[rev-vdW-DF2] TiTaCo2Si2 (Amm2, No. 38), -1.2% biaxial strain parallel to (010): volume = 13.0 Å³ per atom
[SCAN+rVV10] ordered Cd0.75Hg0.25Te (Amm2, No. 38): formation energy = -0.31 eV per atom
[HSE06] ScHf2N (Cmmm, No. 65), using the ScTi2N cell parameters: computed band gap = 0.00 eV
[r²SCAN] AgIn2AsS2 (I-4m2, No. 119), external pressure of 2 GPa: volume = 25.1 Å³ per atom
[PBEsol] ordered In0.5Ga0.5AsO4 (Immm, No. 71): longitudinal speed of sound in a polycrystal = 7.059 km/s, transverse speed of sound in a polycrystal = 3.806 km/s, elastic Debye temperature = 579.4 K
[r2SCAN+rVV10] InSn (Pm-3m, No. 221): density of states within about 0.2 eV of the Fermi level = 0.520 states/eV per atom, mean Fermi velocity = 13.53 10⁵ m/s
[BEEF-vdW] beta-KrF2: computed band gap = 2.68 eV
[PBEsol] SrO2 (Cmcm), +2% biaxial strain in the (001) plane: lowest optical phonon at the zone centre (negative if imaginary) = 107.9 cm⁻¹, mean electronic relative permittivity = 2.809, long-wavelength refractive index (mean over directions) = 1.676
[HSE06] Mg2VO4 (C2/m, No. 12): formation energy = -2.65 eV per atom
[HSE12] InCu2Sn4 (R-3m), +2% biaxial strain in the (11-20) plane: volume = 23.4 Å³ per atom
[HSE06] MgScInGa (Pmmm): transverse speed of sound in a polycrystal = 3.104 km/s, elastic Debye temperature = 375.5 K
[r²SCAN] BaScAgSe3 (Cmcm) (remark: without LO-TO splitting): highest zone-center phonon frequency = 224 cm⁻¹